Au7Cu3 [C2] (+3% biaxial strain in the (100) plane) was studied in SevenNet-l3i5 (machine-learned potential), where its total energy per atom referenced to zero strain equals 10.97 meV per atom and its ⟨σ∥⟩ (tension positive) equals 3.384 GPa.
Within SevenNet-l3i5 (machine-learned potential), HfWMo2N4 [#10] ((100) in-plane biaxial strain of +1.5%) is found to have a total energy per atom referenced to zero strain of 7.938 meV per atom and a ⟨σ∥⟩ (tension positive) of 8.017 GPa.